Calculated properties

At the DFT-HSE06 level, Cd16RuSi15N32 [P1] shows a calculated band gap of 1.54 eV.